Calculated properties

formula  space group  case  method  remark  result
NbRuP  Pnma  (001) surface, 7.1 Å film  BEEF-vdW  -  work function 4.31 eV
Hg2Zn2SeTe3  Pm  Cl_Se center (site 1 of 2), 1 in 4  PBEsol  doubtful  substitution energy 0.10 eV
WGe2  I4/mmm  Ag_Ge center, 1 in 18  HISS  -  DOS near E_F (about ±0.4 eV) 0.259 states/eV per atom
ZrAu  P4/mmm  Pt_Au center, 1 in 16  PBEsol  -  DOS near E_F (about ±0.4 eV) 0.926 states/eV per atom
CaBiO3  R3  Na substituting for Ca (site 2 of 2), 25% Na  PBEsol+D3(BJ)  -  total magnetization of the cell 0.912 μ_B; maximum local spin moment 0.147 μ_B
Hf7TiC6N2  Cm  B_N center (site 2 of 2), 1 in 4  HSE06  -  DOS near E_F (about ±0.4 eV) 0.114 states/eV per atom
Co3Si(001)  Cmcm  5.5 Å film  r²SCAN  -  magnetization M 1.14 Bohr magnetons per atom
GaS  R-3m  Ti_Ga center, 1 in 14  r2SCAN+D3(BJ)  -  total magnetization of the cell 1 μ_B; maximum local spin moment 0.782 μ_B
Cs2KInF4  Cm  -  r²SCAN  -  formation energy -2.63 eV atom⁻¹
BaPtIn3  I4mm  -  PBEsol  -  V/N 26.2 Å³ per atom
CaCoMnGe2  I-4m2  neutral V_Co center, 25-atom cell, from the pure elements  MACE-MPA-0 (machine-learned potential)  -  ΔE_f 1.13 eV
Ca4RhAg3  R-3m  -  PET-OMAD-S (machine-learned potential)  -  stiffness matrix element C44 18.52 GPa; Hill-averaged Poisson ratio 0.311; polycrystalline longitudinal sound velocity 3.770 km/s; transverse sound velocity v_t of the polycrystalline aggregate 1.976 km/s; Debye temperature Θ_D from the average sound velocity 232.5 K
BeZnS2  -  (11-20) thin film, about 7 Å thick ({110} on the underlying cubic axes), with Se for the outermost S  r2SCAN+rVV10  -  CBM depth below vacuum 2.99 eV
Nb2O3  R-3  -  r²SCAN  -  calculated E_g^dir 0.386 eV
InSiTe3  -  isolated sheet  HSE06  -  electron effective mass 0.34 mₑ
Na2TeI6  R-3  -  rVV10  -  V/N 38.3 Å³ per atom